Computed values

- InGaZnO4 quenched into the amorphous state at 270 K ps⁻¹, Ga atom (bonded to 4 O at 1.82 to 1.88 Å), defect-free, melt-quenched sample 2: LAK on r2SCAN geometries (remark: such values missed their lab check; a learned potential made the glass) ⁷¹Ga quadrupolar coupling constant C_Q -17.5 MHz